First-principles data

At the r²SCAN molecular dynamics level, one impact of a neutral 15 eV Ar atom on free h-BN monolayer in vacuum (normal incidence, on a line 0.71 Å from B and 0.73 Å from N, both at the top, slab at 0 K, depth measured down from the highest host atom, negative above it) (remark: one trajectory, not a mean) shows a r(projectile–nearest atom) at t = 1.3 fs of 3.51 Å, a r(projectile–nearest atom) at t = 8.9 fs of 2.88 Å, a r(projectile–nearest atom) at t = 16.6 fs of 2.28 Å, a r(projectile–nearest atom) at t = 26.4 fs of 1.75 Å, a r(projectile–nearest atom) at t = 28.2 fs of 1.70 Å and a r(projectile–nearest atom) at t = 65.7 fs of 2.95 Å.